| crystal | space group | system | functional | remark | result |
|---|---|---|---|---|---|
| alpha-aluminum(III) oxide | R-3c | S at the O position (SO), net spin 0 μB at charge +2 and 1 μB at charge +1 | HISS | one charge is never the lowest (negative U); this method missed its lab check | (2+/+) defect level above the top of the valence band 2.48 eV; (2+/+) defect level below the bottom of the conduction band 6.96 eV |
| hafnium zirconate (HfZrO4) | P2_1 | Ti at the Hf position (TiHf), an ordered alloy | HSE06 hybrid DFT | less sure for a partly filled d or f shell; the carriers may be the host's own; a charge may not be stable; the host's gap may be too narrow; this method missed its lab check | (2+/0) defect level above the top of the valence band 1.01 eV; (2+/0) defect level below the bottom of the conduction band 4.74 eV |